DFT results

According to PBE+U, Pd(100)|NiO|MgO at +1.45% strain has a work function Φ of 3.38 eV, an ordering energy ΔE of 78.6 meV, a film stress of -9.32 N/m and a work of separation W$_{sep}$ of 0.804 J/m2.

According to PBE, the Pt(100)/MgO/NiO/MgO stack at +2% strain has a work function Φ of 3.35 eV, an ordering energy ΔE of 191 meV, a film stress of -7.70 N/m and a work of separation W$_{sep}$ of 1.12 J/m2.